With PET-OMAD-S (machine-learned potential), we obtain for La₄PdZn (P4/mcc, No. 124) an enthalpy of formation of -0.37 eV atom⁻¹.

Calculations on La₂CSe (R-3m, No. 166) with HSEsol yield a calculated band gap of 0.32 eV.

Calculations on NiAl₂ (C2/m, No. 12) with DFT (PBEsol) yield an enthalpy of formation of -0.28 eV atom⁻¹.

Calculations on As_Ge (site 1 of 3) in ordered Si₀.₅Ge₀.₅ (P-6m2, No. 187) (1 in every 24 substituted) with B3PW91 yield a calculated largest energy gap near the Fermi level of 0.244 eV and a calculated energy gap between occupied and unoccupied states of 0.000 eV. Experimentally, Si0.5Ge0.5 (alloy, amorphous) has an optical gap of 1.45 eV (film, hydrogenated a-Si,Ge:H, about 50 at.% Ge, glow discharge, Tauc plot).

With r2SCAN meta-GGA, we obtain for a neutral Ti vacancy in TiTaCo2Al4 (P4mm) (32-atom cell) an average nearest-neighbor outward relaxation at the defect site of -0.018 Å and a maximum host-atom displacement Δr_max of 0.166 Å.

Calculations on the (101) surface plane of TiNb₂Ga₄ (I4/mmm, No. 139) (4.2 Å slab) with r2SCAN meta-GGA yield an electronic density of states near the Fermi level (within about 0.2 eV) of 0.710 states/eV per atom.

Calculations on LiAgAlGaS₄ (I-4, No. 82) with DFT (PBEsol) yield an average electron effective mass of 0.26 mₑ.

With PBEsol+DMFT, we obtain for Mo_Ge in GeBi₂Te₄ (R-3m, No. 166) (1 in every 4 substituted) a largest long-lived d-shell local moment in the paramagnetic state of 2.913 Bohr magnetons and a max. instantaneous d moment of 3.159 Bohr magnetons.

Calculations on a neutral C vacancy (site 3 of 5) in Ti2Zr2MoC5 (R3m) (40-atom cell, from the pure elements) with SG4 (remark: doubtful: it includes the strain energy of another functional's geometry) yield an E_form of 0.95 eV.

With WC, we obtain for the (110) surface plane of Ta₈Ni (I4/mmm, No. 139) (13.5 Å slab) a workfunction of 4.45 eV.

With DFT (PBEsol), we obtain for NbRu₃Co₂Al₄ (P4mm, No. 99) (remark: without LO-TO splitting) an ω_max(Γ) of 398 1/cm.

Calculations on Co2Ge (Pnma) with r2SCAN+rVV10 (remark: doubtful: it includes the strain energy of another functional's geometry) yield an enthalpy of formation of -0.03 eV atom⁻¹.